Computed values

At the r²SCAN+rVV10 level, adsorbed H2O2 on bare amorphous InGaZnO4 (undissociated, 0.86 molecules/nm²) (remark: one small patch, and a learned potential made the glass; at best metastable, as a reacted form is lower in r2SCAN+rVV10) shows a shortest bond from adsorbate O to surface Zn of 2.10 angstrom, a shortest O-H···O hydrogen bond length, from the adsorbate's H to the acceptor of 1.65 angstrom, a largest O-H bond length change upon adsorption of 0.038 angstrom and a largest O-O bond length change upon adsorption of 0.002 angstrom.